Calculated properties

Task: estimate the B3LYP-D4/C-PCM with no outer waters result for aqueous [Bi(C3H4N2)2(H2O)6]³⁺ (dodecahedral, singlet, ligand bound by 2 ring N, protonated at ring N ×2; ligand, in any protonation state: imidazole).
Answer: bond distance from Bi to the endocyclic N atom of the ligand 2.373 Å, min. Bi–water bond length 2.514 Å and Bi–H2O bond length (max) 2.718 Å

Task: estimate the RPBE//r2SCAN+rVV10 result for the etch step SF4(g) → F (on 1 Mg) + SF3 (on 2 Mg and 1 O), with the surface's Mg-O parted (SF4 breaking its S-F bond) on MgO(100) (clean surface) (1.41 nm² slab model) (remark: not checked against measurements).
Answer: ΔE_rxn from isolated reactants to product -0.07 eV

Task: estimate the HSE06 result for an extra oxygen atom in an interstitial position near the SiO2/SiC(11-20) boundary (4H polytype) (depth 7.4 Å in 4H-SiC (interface 2), coordination 1C+2Si for q = +2, 4Si for q = -2) (remark: one site in one model; one charge is only metastable; this method missed its lab check).
Answer: fixed-geometry -1 → 0 level above the valence-band edge of 4H-SiC 3.21 eV, Franck-Condon shift in the final state of the -1 → 0 charge transition 0.31 eV and ΔQ (0/-1) 0.9 amu^½ Å

Task: estimate the RPBE//r2SCAN+rVV10 result for the etch step *Ga + *NH2 + HF(g) + NH3(g) → *Ga-F + NH3(g) + NH3(g) (HF turning NH2 into NH3, with NH3 as the proton's relay) on (0001)-oriented GaN whose top Ga sites are 75% NH2-covered and otherwise NH3-covered (A = 1.05 nm² per surface cell) (remark: not checked against measurements; the polar slab has an unscreened field).
Answer: coadsorption energy of the two molecules before reaction (negative = bound) -0.54 eV, energy change of reaction, separated reactants to products after desorption -1.54 eV, E_rxn at the best site found, isolated reactants to isolated products -1.54 eV and energy of reaction from the isolated reactants to the adsorbed products, without desorption 0.67 eV

Q: What does PBEsol on r2SCAN geometries give for Re solute in MoC (#187) (rich limits from the elemental reference phases or the onset of spontaneous vacancy formation, neglecting secondary compound phases) (remark: not checked against measurements)?
A: The equilibrium Ea for interstitial diffusion from the ground-state site, Mo-rich is 11.88 eV and the equilibrium Ea for interstitial diffusion from the ground-state site, C-rich is 12.33 eV.

Task: estimate the binary-encounter-Bethe (BEB) theory on G0W0 levels//ωB97X-D3(BJ) result for gaseous SbCl4 (name: antimony tetrachloride) (remark: not checked against measurements).
Answer: total ionization cross section at an incident electron energy of 70 eV 17.7 Å², total ionization cross section at an incident electron energy of 100 eV 16.7 Å², total ionization cross section at an incident electron energy of 200 eV 12.7 Å², total ionization cross section at an incident electron energy of 500 eV 7.17 Å² and total ionization cross section at an incident electron energy of 1000 eV 4.27 Å²

Q: What does r2SCAN ΔSCF give for a Zn atom (neighbours O at 1.87, 1.96, 2.04, 2.07 and 2.45 Å; nearest metal Zn at 2.74 Å; 3.59 Å from the defect) at interstitial H (charge +1; as a hydroxyl; nearest metals Zn at 2.2 Å, Zn at 2.3 Å, Zn at 2.4 Å, Zn at 2.5 Å and Zn at 2.6 Å) in amorphous oxide of In and Zn in the atomic ratio 1:5 (remark: not checked against measurements; a learned potential made the glass; without the cell's charged background, about 0.2 eV higher per unit of positive charge)?
A: The ΔBE(Zn 2p) relative to the Zn mean in the defect-free film is 0.04 eV.

Q: What does TASK on r2SCAN geometries give for 3C-SiC (F-43m) with V on 6.25% of the Si sites (3.0×10²¹ cm⁻³) (periodic array of neutral dopants, at the undoped r2SCAN lattice, site symmetry -42m, no spin-orbit coupling) (remark: not checked against measurements; another form is close in energy, and other methods may prefer it; other states lie between the host-like edges)?
A: The computed Eg(doped) − Eg(undoped), taken between host-like band edges is 0.231 eV.

Q: What does r²SCAN give for Cu substituting for Si at the coincidence interface of Si-terminated CoSi2(111) with N-terminated WC-type TaN(0001) (substituting for Si 2.5 Å from the interface plane, one solute atom per 0.86 nm², matched at 7:12 surface cells, rotated by 10.9°, TaN strained by -2.2% and -2.2%) (remark: not checked against measurements; an idealized interface, with no sites tried inside the TaN; a lower structure may exist; the clean interface may be only metastable)?
A: The solute segregation energy, referenced to a substitutional site in bulk CoSi2 (negative values favour segregation) is -0.78 eV.

Task: estimate the DD-r2SCAN + one-dimensional multiphonon theory with HSE06 coupling result for the Al_As defect in AlAs (net magnetization 1 μB (q = -1), 0 μB (q = -2)) (remark: the carrier changes its orbital on the way; other routes probably dominate; depends on where the coupling is taken; such values missed their lab check badly, and real capture can be far faster).
Answer: direct nonradiative multiphonon electron capture cross section at T = 300 K, initial charge state -1 2.8e-22 cm²

Q: What does PBEsol give for the Re_In defect in GaInZnO4 (#160) (ordered model, q = +1, spin moment 3 μB)?
A: The on-site force constant of Re along the softest direction is 23.0 eV/Å², the on-site IFC of Re (intermediate axis) is 34.1 eV/Å² and the largest eigenvalue of the on-site force-constant matrix of Re is 34.1 eV/Å².

Q: What does r²SCAN give for a Ga atom (with a share of the trapped electrons; neighbours O at 1.89, 1.90 and 2.04 Å; nearest metal Zn at 2.61 Å; 1.52 Å from the defect) at an O vacancy (charge 0; the missing O was bonded to 2 Ga and 2 Zn; nearest metals Ga at 1.5 Å, Zn at 1.6 Å, Zn at 2.3 Å, Ga at 2.7 Å and Ga at 3.5 Å) in amorphous In-Ga-Zn oxide (In:Ga:Zn = 1:3:6) (remark: such values missed their lab check; a learned potential made the glass)?
A: The gallium-71 quadrupolar coupling C_Q is 23.0 MHz and the ηQ is 0.65.

Task: estimate the HSE06 on r2SCAN geometries result for an In atom (neighbours O at 2.15, 2.16, 2.18, 2.26, 2.28 and 2.31 Å; nearest metal In at 3.14 Å; 2.4 Å from the defect) at an O vacancy with one H 4.2 Å away (charge 0; as H on metal; the missing O was bonded to 1 In and 2 Ga; the metals nearest to the vacant site are In at 1.9 Å, Zn at 2.0 Å, In at 2.4 Å, In at 2.5 Å and Ga at 3.4 Å) in amorphous InGaZnO_x (In/Ga/Zn molar ratio 4/1/1) (remark: a learned potential made the glass; the structure isn't a minimum in HSE06; this form is never the stable one in HSE06).
Answer: spin-up minus spin-down s-electron count in the atomic PAW sphere -0.001 electrons, spin-up minus spin-down p occupancy of the atom's PAW sphere -0.001 electrons and d contribution to the atomic spin moment inside the PAW sphere 0.001 electrons

Task: estimate the r²SCAN result for an O atom (bonded to 1 In and 2 Zn; 2.53 Å from the defect) at an O vacancy with one H 2.0 Å away (charge -1; as H on metal; the missing O was bonded to 1 In and 3 Zn; the metals nearest to the vacant site are In at 1.6 Å, Zn at 1.9 Å, Zn at 2.1 Å, Zn at 2.6 Å and Zn at 3.3 Å) in amorphous oxide of In and Zn in the atomic ratio 1:1 (remark: not checked against measurements; a learned potential made the glass; it may ionize in a larger cell; metals trap two of the electrons, and in HSE06 such forms are almost never as stable as charge +1; without the cell's charged background, about 0.2 eV higher per unit of positive charge; with the core hole its sign may differ).
Answer: initial-state oxygen 1s core-electron binding energy minus its mean value in the film without defects -0.36 eV and initial-state oxygen 1s core-electron binding energy minus that of the same atom without the defect 0.14 eV

Task: estimate the HSE06 result for the (Mg_Ga + O_P) complex in GaP (charge -1, spin 1/2, about Cs symmetry, nucleus: P with 4 Ga at 2.35 to 2.36 Å, 5.95 Å from the atom with the most spin, mean of 2 alike) (remark: the isotropic part lacks core polarization).
Answer: ³¹P isotropic hyperfine interaction a_iso 63.9 MHz and ³¹P dipolar HFC A_dip (A∥ = A_iso + 2A_dip) 5.61 MHz

Q: What does PBEsol give for Mn diffusion along the Σ7 (111) twist grain boundary in fcc Cu (remark: the same calculation in r2SCAN missed its lab check)?
A: The ΔE_sub of Mn relative to the most stable Mn state there is 0.00 eV and the energy of substitutional Mn paired with an Cu-site vacancy, relative to the lowest-energy Mn state there is 0.37 eV.

Q: What does ωB97M-V/SMD//B3LYP-D4 give for the transition state in the aqueous oxidation of the Ge-H bond of Ge(SiH3)3-H (a cluster model of SiGe) by H2O2 with F⁻ (3 further explicit waters, etchant at 1 mol/L, its parts already together, one-step oxidation; at this point: Ge-O forms, H-O forms, Ge-H breaks, O-O breaks and H transfer) (remark: probably too high, as this functional overestimates saddles with a long O-O bond)?
A: The Wiberg bond order between the central Ge and the leaving H is 0.61, the IAO-derived charge of the germanium center is -0.08 e, the partial charge on the leaving hydrogen from intrinsic atomic orbital analysis is 0.07 e and the Ge-O Wiberg bond order (forming bond) is 0.13.

Q: What does r2SCAN on HSE06 geometries give for the (Cl_O + Sc_Zr) complex in monoclinic ZrO2 (charge -1, spin 1/2, on the O site with 3 Zr at a mean 2.09 Å, about C1 symmetry, nucleus: Zr with 7 O at 2.07 to 2.28 Å, 3.14 Å from the atom with the most spin) (remark: not checked against measurements)?
A: The ⁹¹Zr nuclear quadrupole coupling constant (NQCC) is -9.22 MHz.

Task: estimate the ωB97M-V//r2SCAN+rVV10 result for the reaction O-H* + SbBr3 → O-SbBr2* + HBr (first ligand exchange) on α-cristobalite SiO2(101) with 4.9 single Si-OH groups per nm² (lateral cell area of 1.63 nm²) (remark: not checked against measurements).
Answer: adsorption energy before reaction (negative if bound) -0.72 eV, energy change on going from the separated reactants to the separated products 0.27 eV, energy of the separated products relative to the separated reactants, at the best site found 0.02 eV, energy of reaction from isolated reactants to adsorbed products, before any product desorbs -0.22 eV and energy cost of desorbing the gaseous product from the surface 0.49 eV

Task: estimate the r2SCAN+rVV10 result for wurtzite GaN alloyed with Be and Ge at 16.7% and 16.7% of the cation sites, respectively (fully relaxed, single Ga32Be8Ge8N48 SQS) (remark: not checked against measurements).
Answer: thickness-extensional coupling factor squared, k_t² 0.9 %

Task: estimate the HISS result for a Si vacancy with added 2 H near the interface of pseudomorphic Si0.5Ge0.5 on Si(001) (located in Si, interface 1 at a distance of 3.4 Å) (remark: one site in one model; the same calculation in HSE06 missed its lab check).
Answer: Et − Ev (0/-1), Si0.5Ge0.5 0.54 eV

Q: What does HSE06 give for the Ag_Si defect in beta-Si3N4 (charge -1, spin 1, about Cs symmetry, nucleus: Si with 4 N at 1.64 to 1.75 Å, 3.0 Å from the atom with the most spin, mean of 2 alike) (remark: the isotropic part lacks core polarization)?
A: The ²⁹Si isotropic hyperfine coupling constant is 3.66 MHz and the ²⁹Si anisotropic hyperfine parameter b (with A∥ = a + 2b) is -0.34 MHz.

Q: What does r²SCAN give for the (Ca_Hf + Nb_Hf) complex in monoclinic HfO2 (energetically preferred configuration in each charge state) (remark: not checked against measurements)?
A: The double acceptor level (−/2−) above Ev is 3.63 eV, the shift per unit pressure of the (-1/-2) defect level measured from the valence band edge, ET − EV is 22 meV/GPa and the d(EC − ET)/dp, -1/-2 level is -16 meV/GPa.

Task: estimate the optB86b-vdW on r2SCAN geometries result for the Hf_Ni defect in Ni2Si (#62) (most stable of the symmetry-inequivalent sites) (remark: not checked against measurements).
Answer: Hf impurity formation energy, referenced to bulk Hf and bulk Ni 0.79 eV